bare Rh(111), surface Rh atom (bonded to H and 9 Rh; level with the adsorbate-free surface's top heavy atom; one of 4 alike) beside reacted Si2H6 (split into H2Si2 (on Rh) and 4 × H (on Rh)), coverage 1.01 per nm² by r²SCAN+rVV10 (remark: other products may be lower) => bond length Rh-H 1.88 Å, shortest bond length Rh-Rh 2.62 Å, longest bond length Rh-Rh 2.73 Å